Q: What does r²SCAN give for a neutral Co vacancy defect (11-fold site) in hexagonal Co<sub>6</sub>MnP<sub>4</sub> (space group P-6m2) (33-atom simulation cell)?
A: The electronic density of states near the Fermi level (within about 0.4 eV) is 0.456 states/eV per atom, the near-E<sub>F</sub> spin polarization is -20.98 %, the net spin magnetisation per cell is 14.6 μB and the maximum site-projected spin moment is 3.956 μB.

Q: What does GGA-PBEsol give for orthorhombic NiHfGe (space group Pnma)?
A: The heat of formation is -0.81 eV atom⁻¹.

Task: estimate the SevenNet-l3i5 (machine-learned potential) result for a neutral Sr interstitial in Sr11Ca (space group P4/mmm) (24-atom cell, Sr-rich).
Answer: defect formation energy 2.08 eV

Q: What does r2SCAN-L give for a substitutional Hf impurity at the Sc site (3-fold site) in hexagonal Sc<sub>3</sub>C<sub>2</sub>Sb (space group P6<sub>3</sub>/mmc) (1/18 substitution) (remark: doubtful: the cells may differ in a second way, such as a distortion that only some of them made, so their differences needn't come from the stated change)?
A: The electronic density of states near the Fermi level (within about 0.4 eV) is 0.396 states/eV per atom.

Q: What does AM05 give for Zn substituting for In in In2AlTe4 (space group I-42m) (1 in 8)?
A: The electronic density of states near the Fermi level (within about 0.4 eV) is 0.356 states/eV per atom.

Task: estimate the r2SCAN+rVV10 result for a neutral Pb vacancy in BaPbHgO2Br2 (space group Cm) (28-atom cell, from the pure elements).
Answer: defect formation energy 5.29 eV

Q: What does HSE give for monoclinic Zn<sub>3</sub>Cd<sub>2</sub>SSe<sub>4</sub> (100) (space group C2) (9.1 Å slab)?
A: The ⟨d<sub>NN</sub>⟩ is 2.409 Å, the vertical distance between the film's topmost and bottommost nuclei is 8.641 Å and the shortest interatomic distance d<sub>min</sub> is 2.286 Å.

Task: estimate the optB86b-vdW+U result for Co substituting for Fe in NaLa2FeO6 (space group R-3) (1 in 4).
Answer: net spin magnetisation per cell 11 μB and maximum site-projected spin moment 2.848 μB